rubidium potassium sodium arsenide (Rb4KNaAs2) in P-6m2 by PET-OMat-S (machine-learned potential) -> average volume per atom 40 Å³ per atom